First-principles data

LDA gives Fe2TiV (space group P4/mmm, #123) a D(E) averaged from about 0.2 eV below to about 0.2 eV above EF of 1.070 states/eV per atom, a Fermi-surface average of vF of 2.175 10⁵ m/s, a spin polarization near EF of 43.03 % and a largest local spin magnetic moment μ_spin of 0.356 μ_B.

PBE predicts that GeRu2Si (space group P4/mmm, #123) (at a pressure of 8 GPa) (remark: doubtful) has a D(E) averaged from about 0.2 eV below to about 0.2 eV above EF of 0.144 states/eV per atom.

optB88-vdW gives C2Nb3 (space group P6_3/mmc, #194) a D(E) averaged from about 0.2 eV below to about 0.2 eV above EF of 0.679 states/eV per atom.

rVV10 gives δ-niobium mononitride a D(E) averaged from about 0.2 eV below to about 0.2 eV above EF of 0.524 states/eV per atom.

optB88-vdW predicts that an isolated sheet of cobalt dibromide (CoBr2) (uniaxial strain εxx = +0.8%, x ∥ shortest lattice vector) has a D(E) averaged from about 0.2 eV below to about 0.2 eV above EF of 0.824 states/eV per atom, a spin polarization near EF of -54.29 % and a largest local spin magnetic moment μ_spin of 2.379 μ_B.

PBE gives Ag5NiSn2 (space group Pm) (+1% biaxial strain in the (100) plane) a D(E) averaged from about 0.2 eV below to about 0.2 eV above EF of 0.381 states/eV per atom.

LDA predicts that VC (space group P-6m2) has a D(E) averaged from about 0.2 eV below to about 0.2 eV above EF of 1.113 states/eV per atom, a Fermi-surface average of vF of 2.506 10⁵ m/s and a largest local spin magnetic moment μ_spin of 0.000 μ_B.

AM05 predicts that Hf3N5Zr2 (space group I4/mmm, #139) has a D(E) averaged from about 0.2 eV below to about 0.2 eV above EF of 0.306 states/eV per atom.

PBE gives GeNbSi3Ti3 (space group Pm, #6) (uniaxial strain ∥ [100]: +1%) a D(E) averaged from about 0.2 eV below to about 0.2 eV above EF of 0.590 states/eV per atom.

PBEsol gives Ag3Cu3Sn2 (space group Pmm2, #25) (-2% equibiaxial strain in (001)) (remark: doubtful: the k-mesh, or the interpolation on it, may be too coarse) a D(E) averaged from about 0.2 eV below to about 0.2 eV above EF of 0.271 states/eV per atom.

PBEsol gives Ag2NiO2 (space group R-3m, #166) a D(E) averaged from about 0.2 eV below to about 0.2 eV above EF of 0.547 states/eV per atom, a spin polarization near EF of 46.88 % and a largest local spin magnetic moment μ_spin of 0.379 μ_B.

PBEsol predicts that Co3Cu3FeMo (space group P-4m2, #115) has a D(E) averaged from about 0.2 eV below to about 0.2 eV above EF of 1.010 states/eV per atom, a spin polarization near EF of -32.64 % and a largest local spin magnetic moment μ_spin of 2.772 μ_B.

PBE predicts that Sb4SrZn4Zr (space group P2/m, #10) (+3% equibiaxial strain in (001)) has a D(E) averaged from about 0.2 eV below to about 0.2 eV above EF of 0.517 states/eV per atom.

PBE predicts that AsBaY (space group I4/mmm, #139) (+2% equibiaxial strain in (110)) has a D(E) averaged from about 0.2 eV below to about 0.2 eV above EF of 1.055 states/eV per atom, a total energy per atom referenced to zero strain of 8.247 meV per atom and a mean in-plane stress σ∥ (positive = tensile) of 2.214 GPa.

r²SCAN predicts that Hf2Zr2C3N (space group R-3m) (-1.2% biaxial strain in the (0001) plane) has a D(E) averaged from about 0.2 eV below to about 0.2 eV above EF of 0.161 states/eV per atom.

rev-vdW-DF2 gives PdPtSi2 (space group P2_1/m, #11) (-1% equibiaxial strain in (010)) a D(E) averaged from about 0.2 eV below to about 0.2 eV above EF of 0.220 states/eV per atom.

PBE gives CaPbPt2Zr (space group Cmmm, #65) (at a pressure of 2 GPa) (remark: doubtful: the k-mesh, or the interpolation on it, may be too coarse) a D(E) averaged from about 0.2 eV below to about 0.2 eV above EF of 0.493 states/eV per atom.

PBEsol gives IrRu (space group P4/mmm, #123) a D(E) averaged from about 0.2 eV below to about 0.2 eV above EF of 0.899 states/eV per atom, a Fermi-surface average of vF of 6.936 10⁵ m/s, a polarization-averaged intraband plasma energy of 10.02 eV, an intraband plasma energy for polarisation parallel to the basal plane of 10.07 eV, an ωp ∥ c of 9.911 eV and a mean ρ0 × λ over crystal directions of 3.921 10⁻¹⁶ Ω m².

PBEsol gives CMo2NTi2 (space group Imm2, #44) (biaxially strained by +1.6% in the (100) plane, cell otherwise fixed) a D(E) averaged from about 0.2 eV below to about 0.2 eV above EF of 0.758 states/eV per atom, a total energy per atom referenced to zero strain of 10.55 meV per atom and a mean in-plane stress σ∥ (positive = tensile) of 8.392 GPa.

AM05 predicts that F2N2PbSi (space group Cmmm, #65) (at a pressure of 2.5 GPa) (remark: doubtful) has a D(E) averaged from about 0.2 eV below to about 0.2 eV above EF of 0.365 states/eV per atom.

PBEsol gives Al2Ru (space group P-3m1, #164) a D(E) averaged from about 0.2 eV below to about 0.2 eV above EF of 0.588 states/eV per atom and a Fermi-surface average of vF of 5.215 10⁵ m/s.

PBEsol predicts that alpha-wolfram has a D(E) averaged from about 0.2 eV below to about 0.2 eV above EF of 0.450 states/eV per atom, a Fermi-surface average of vF of 8.220 10⁵ m/s, an arithmetic mean of the Voigt and Reuss shear moduli of 157.2 GPa, a VRH-averaged elastic modulus E of 406.5 GPa, a C11 of 547.4 GPa and a C12 of 216.8 GPa. When W (Im-3m) is measured, the shear modulus is 160 GPa (isotropic-solid value), the Young's modulus is 405 GPa (298 K, fibre), the C11 is 501 GPa (cubic, single crystal, 293 K) and the C12 is 205 GPa (single crystal, 293 K).

RPBE predicts that BiKNb2O6 (space group P4/mmm, #123) has a D(E) averaged from about 0.2 eV below to about 0.2 eV above EF of 0.429 states/eV per atom.

BLYP predicts that ScZr2C3 (space group I4/mmm) (+4.5% biaxial strain in the (110) plane, other dimensions held) has a D(E) averaged from about 0.2 eV below to about 0.2 eV above EF of 0.393 states/eV per atom, a total energy per atom referenced to zero strain of 65.96 meV per atom and a mean in-plane stress σ∥ (positive = tensile) of 15.46 GPa.

PBE predicts that dinickel germanide (Ni2Ge) (space group P6_3/mmc, #194) has a D(E) averaged from about 0.2 eV below to about 0.2 eV above EF of 0.633 states/eV per atom.

PBE predicts that ZrS2 (space group Fm-3m) (remark: doubtful) has a D(E) averaged from about 0.2 eV below to about 0.2 eV above EF of 0.124 states/eV per atom.

LDA gives CoFe2Mn (space group Imm2, #44) (remark: doubtful) a D(E) averaged from about 0.2 eV below to about 0.2 eV above EF of 1.378 states/eV per atom and a Fermi-surface average of vF of 2.837 10⁵ m/s.

r²SCAN gives TaTiRu2Co2 (space group Imm2) (-4.5% biaxial strain in the (010) plane) a D(E) averaged from about 0.2 eV below to about 0.2 eV above EF of 1.152 states/eV per atom, a total energy per atom referenced to zero strain of 76.36 meV per atom and a mean in-plane stress σ∥ (positive = tensile) of -20.75 GPa.

vdW-DF-C09 gives TaS2 (space group R-3m) (-1% biaxial strain in the (0001) plane) a D(E) averaged from about 0.2 eV below to about 0.2 eV above EF of 0.459 states/eV per atom, a total energy per atom referenced to zero strain of 2.339 meV per atom and a mean in-plane stress σ∥ (positive = tensile) of -2.151 GPa.

PBEsol gives NaSn (space group P4/mmm, #123) a D(E) averaged from about 0.2 eV below to about 0.2 eV above EF of 0.450 states/eV per atom and a Fermi-surface average of vF of 9.929 10⁵ m/s.

PBEsol predicts that an isolated sheet of ReSSe has a D(E) averaged from about 0.2 eV below to about 0.2 eV above EF of 0.297 states/eV per atom.

rev-vdW-DF2 gives Ir3Co7 (space group P3m1) (at 10 GPa) a D(E) averaged from about 0.2 eV below to about 0.2 eV above EF of 1.059 states/eV per atom, a spin polarization near EF of -18.10 % and a largest local spin magnetic moment μ_spin of 1.613 μ_B.